{"compound": "hexagonal V2N", "method": "r2SCAN", "plasma energy [eV]": 3.5, "root mean square Fermi speed [×10⁶ m/s]": 0.30, "states of both spins at Fermi level [per eV per atom]": 0.53, "electron phonon coupling lambda": 0.45, "transport electron phonon coupling": 0.46, "phonon energy below which half of the transport coupling lies [meV]": 26}
{"compound": "Ag2MgSiSe3S", "space_group": "#8", "method": "r2SCAN", "elastic constant (C46) [GPa]": -0.1}
{"compound": "beta-LiAlH4", "method": "r²SCAN+rVV10", "mean on site force constant (Li) [N/m]": 24, "mean on site force constant (Al) [N/m]": 246, "mean on site force constant (H) [N/m]": 81}
{"compound": "ordered InAs0.75P0.25", "space_group": "#215", "method": "r²SCAN with spin–orbit coupling", "remark": "The undoped crystal's own electrons and holes change the coefficient by 10 μV/K or more up to 10¹⁸ per cm³ at 600 K and up to 10¹⁹ at 900 K, and the second set's often at heavier doping and lower temperature too. Those values, of which some even have their sign reversed, hang on the gap, and on giving electrons and holes the same relaxation time. r2SCAN usually makes a gap too narrow. HSE06 gives these bands a gap of 0.57 eV", "undoped Seebeck coefficient with scattering by density of states (300 K) [μV/K]": -414, "undoped Seebeck coefficient with scattering by density of states (600 K) [μV/K]": -184, "undoped Seebeck coefficient with scattering by density of states (900 K) [μV/K]": -118}
{"compound": "BaYCuS3", "space_group": "#63", "system": "p-type transport", "method": "HSE06 with spin–orbit coupling", "highest power factor over relaxation time (300 K) [×10¹⁰ W/(m K² s)]": 9.1, "highest power factor over relaxation time (600 K) [×10¹⁰ W/(m K² s)]": 24, "highest power factor over relaxation time (900 K) [×10¹⁰ W/(m K² s)]": 36}
{"compound": "Na3SmBr6", "space_group": "#148", "system": "temperature: 300 K", "method": "r²SCAN+rVV10", "cubic forces at classical thermal displacements percent of harmonic": 29, "four phonon percent of heat carrying phonons scattering": 19, "tunnelling percent of conductivity": 28}
{"compound": "Sr2Zn2O2TeSe", "space_group": "P3m1", "system": "electrons", "method": "r²SCAN with spin–orbit coupling", "Seebeck coefficient at 900 K (doping 1e+18 per cm³) [μV/K]": -474, "Seebeck coefficient at 900 K (doping 1e+19 per cm³) [μV/K]": -280, "Seebeck coefficient at 900 K (doping 1e+20 per cm³) [μV/K]": -109}
{"compound": "ordered Ge0.25Si0.75", "space_group": "#115", "system": "electrons in the conduction band", "method": "HSE06 with spin–orbit coupling", "Seebeck coefficient at 600 K (doping 1e+18 per cm³) [μV/K]": -521, "Seebeck coefficient at 600 K (doping 1e+19 per cm³) [μV/K]": -330, "Seebeck coefficient at 600 K (doping 1e+20 per cm³) [μV/K]": -176, "Seebeck coefficient at 600 K (doping 1e+21 per cm³) [μV/K]": -75}
{"compound": "InGeTe3", "space_group": "#148", "method": "HSE06", "electronic permittivity": 11.0, "refractive index": 3.31, "birefringence": 0.668, "reflectance below the gap": 0.287, "electronic polarisability [Å³ per formula unit]": 29.2}
{"compound": "SrMo2O2(P2O7)2", "space_group": "P21/c", "method": "r²SCAN+U", "isochoric specific heat at 298 K [J/(g K)]": 0.564}
{"compound": "BaAu2S2", "space_group": "I41/amd", "system": "electrons", "method": "HSE06 with spin–orbit coupling", "Seebeck coefficient at 600 K (doping 1e+18 per cm³) [μV/K]": -560, "Seebeck coefficient at 600 K (doping 1e+19 per cm³) [μV/K]": -363, "Seebeck coefficient at 600 K (doping 1e+20 per cm³) [μV/K]": -178, "Seebeck coefficient at 600 K (doping 1e+21 per cm³) [μV/K]": -59}
{"compound": "LuFe2B2", "space_group": "#139", "method": "PBEsol", "electron phonon coupling lambda (carriers by spin, minority)": 0.65, "transport electron phonon coupling (carriers by spin, minority)": 0.61}